a-Al2O3 with OH coverage of 7.2 nm⁻², surface Al atom (bonded to 4 O, and to N of the adsorbate; 1.7 Å below the adsorbate-free surface's top heavy atom) beside intact adsorbed Zr(NEtMe)4, 0.45 nm⁻² coverage; PBEsol ΔSCF on r²SCAN+rVV10 geometries (remark: its lab check passed, but had no case like this; one small patch, and a learned potential made the glass; the surface is metastable, as it has a lower form; at best metastable, as a reacted form is lower; a bond of the surface opens); core-level Al 2p3/2 binding-energy shift (relative to the substrate's own line) 0.32 eV